Simulation summary

formula  system  functional  remark  minimum Cu–Cu bond length [Å]  longest Cu–Cu bond [Å]  interatomic distance of the Cu-I bond (substrate to adsorbate) [Å]
uncovered (111) face of copper  surface Cu atom (bonded to 9 Cu, and to I of the adsorbate; 0.1 Å above the adsorbate-free surface's top heavy atom) beside intact adsorbed HI, surface coverage 1.14 nm⁻²  r2SCAN+rVV10  at best metastable, as a reacted form is lower  2.53  2.54  2.73